- V4Ir6AlIn (space group I4/mmm): HSE06 (remark: doubtful: the cell and its end members may not have kept one structure) energy of mixing ΔE_mix (reference states: V2Ir3Al and V2Ir3In, both in space group P4/mmm) 38.12 meV/atom